Calculated properties

amorphous InGaZnO4 of low density (5.24 g/cm³), O atom (bonded to 1 Ga and 2 Zn; 3.33 Å from the defect) at an O vacancy holding one H (charge +1; as H on metal; the missing O was bonded to 2 Ga and 2 Zn; nearest metals Ga at 1.8 Å, Ga at 1.9 Å, Zn at 2.6 Å, Zn at 3.3 Å and Zn at 3.6 Å); HSE06 on r²SCAN geometries (remark: such values missed their lab check; a learned potential made the glass); ¹⁷O quadrupolar coupling constant C_Q -3.50 MHz